DFT results

N_O point defect close to the interface of amorphous SiO2 on amorphous InGaZnO4, at a depth of 6.3 Å in amorphous InGaZnO4 from interface 2 by DFT-HSE06 (remark: one site in one model; shallow levels aren't counted; includes a wider rearrangement of the stack; a more oxidized form may be more stable; its depth differs with its charge) => equilibrium charge state for E_F = E_VBM of a-InGaZnO4 5 e, stable charge state at the CBM of amorphous InGaZnO4 -1 e
interstitial Cl near the interface of amorphous Al2O3 on amorphous InGaZnO4, 0.9 Å into the amorphous InGaZnO4 from interface 1, bonded to 1 Ga + 1 Zn at charge +1, bonded to 1 Ga + 1 Zn at charge -1 by TASK (remark: one site in one model; shallow levels aren't counted; includes a wider rearrangement of the stack; the defect moves or rebonds away from this site) => equilibrium charge state for E_F = E_VBM of a-InGaZnO4 1 e, stable charge state at the CBM of amorphous InGaZnO4 -1 e